First-principles data

With PBEsol+SOC, we obtain for MoCo3 (I4/mmm) an average DOS within approximately ±0.4 eV of the Fermi level of 1.152 states/eV per atom, a largest local magnetic moment (spin contribution) of 0.930 μ_B and a largest orbital moment magnitude on any atom of 0.048 μ_B.

With vdW-DF2, we obtain for WRu (Pmma) (on the lattice of WPt) an average DOS within approximately ±0.2 eV of the Fermi level of 1.397 states/eV per atom and a Fermi velocity averaged over the Fermi surface of 3.197 10⁵ m/s.